DFT results

With HSE06, we obtain for Cd2Ga2Sn3 in C2/c (ordered P-1 structure with 75% unlike-atom pairs) (remark: doubtful: it includes the strain energy of another functional's geometry) a formation energy of 0.13 eV atom⁻¹.
Calculations on GaAl7P2As6 in Pm with PBEsol yield a formation energy of -0.44 eV atom⁻¹.
Calculations on LiZrPt2 in P4/mmm with TM yield a formation energy of -0.79 eV atom⁻¹.
Calculations on Sn5SSe3Te in R3m with r²SCAN yield a formation energy of -0.37 eV atom⁻¹.